Calculations on the reaction HfCp(NMe2)3 → C11H22HfN3* + H* (by C-H scission; HfCp(NMe2)3 = (cyclopentadienyl)tris(dimethylamido)hafnium) at a full inhibitor layer of benzaldehyde (bound by benzaldehyde → C7H5O* + ½ H2; 2.5 per nm²), less one molecule per cell, on clean Ru(0001) (1.57 nm² cell, gas at 10 Pa) with transition-state theory on rev-vdW-DF2//r2SCAN+rVV10 (remark: not checked against measurements; an unconfirmed saddle; with estimated vibrations) yield an Arrhenius activation energy of the reaction from the adsorbed state at 250 °C of 0.50 eV, a log10(k/s⁻¹) from the adsorbed state at 250 °C of 3.5, a log10(k_−1/s⁻¹) for the reverse step at 250 °C of 8.8 and a lg of the reactive collision probability at the surface at 250 °C of -7.2.
Calculations on the reaction O-H* + B2H6 → O-BH2* + BH3* + H2 (with further changes of bonds) on SiOCH model surface of methylated a-SiO2 (2.8 Si-CH3/nm², 1.4 OH/nm²) (1.45 nm² cell, gas at 10 Pa) with transition-state theory on rev-vdW-DF2//r2SCAN+rVV10 (remark: this method missed its lab check on sticking probabilities; one patch of a glass that a learned potential made; other bonds change too; the slab may have a lower form) yield an Arrhenius activation energy of the reaction from the adsorbed state at 250 °C of 1.10 eV, a log10(k/s⁻¹) from the adsorbed state at 250 °C of 1.1, a log10(k_−1/s⁻¹) for the reverse step at 250 °C of 3.3 and a lg of the reactive collision probability at the surface at 250 °C of -10.9.
With transition-state theory on optB88-vdW//r2SCAN+rVV10, we obtain for the reaction N-H* + HfCl4 → N-HfCl3* + HCl on amorphous Si3N4 with surface densities of 4.3 NH2 and 4.3 NH per nm² (1.16 nm² cell, gas at 10 Pa) (remark: r2SCAN+rVV10 missed its lab check on sticking probabilities; its edge-sharing tetrahedra may be unusually reactive; one patch of a glass that a learned potential made; the slab has a lower form) an Arrhenius activation energy of the reaction from the adsorbed state at 250 °C of 0.67 eV, a log10(k/s⁻¹) from the adsorbed state at 250 °C of 5.5, a log10(k_−1/s⁻¹) for the reverse step at 250 °C of 12.4 and a lg of the reactive collision probability at the surface at 250 °C of 0.0.
Calculations on the reaction Mo(C6H6)2 → C12H11Mo* + H* (by C-H scission) at a full inhibitor layer of aniline (bound by aniline → C6H6N* + ½ H2; 2.0 per nm²) on bare W(110) (1.48 nm² cell, gas at 10 Pa) with transition-state theory on optB88-vdW//r2SCAN+rVV10 (remark: not checked against measurements; a spectator ligand has slipped on or left its metal; an unconfirmed saddle; other bonds change too; with estimated vibrations) yield an Arrhenius activation energy of the reaction from the adsorbed state at 250 °C of 1.23 eV, a log10(k/s⁻¹) from the adsorbed state at 250 °C of 0.1 and a log10(k_−1/s⁻¹) for the reverse step at 250 °C of 10.6.
With transition-state theory on ωB97M-V//r2SCAN+rVV10, we obtain for the reaction C2H5O* + H2 → EtOH + H* at a full inhibitor layer of ethanol (bound by EtOH + OH* → C2H5O* + H2O; 5.9 per nm²) on amorphous HfO2 with 6.7×10¹⁴ OH/cm² (1.19 nm² cell, gas at 10 Pa) (remark: r2SCAN+rVV10 missed its lab check on layers' densities and losses; one patch of a glass that a learned potential made; the reference surface relaxed to a lower form) an Arrhenius activation energy of the reaction from the adsorbed state at 250 °C of 1.27 eV, a log10(k/s⁻¹) from the adsorbed state at 250 °C of -0.5, a log10(k_−1/s⁻¹) for the reverse step at 250 °C of 11.1, an Arrhenius activation energy of the gaseous product's desorption step, 250 °C of 0.62 eV, a decadic logarithm of the rate constant for release of the gaseous product from the surface in s⁻¹ at 250 °C of 11.3 and a lg of the reactive collision probability at the surface at 250 °C of -14.0.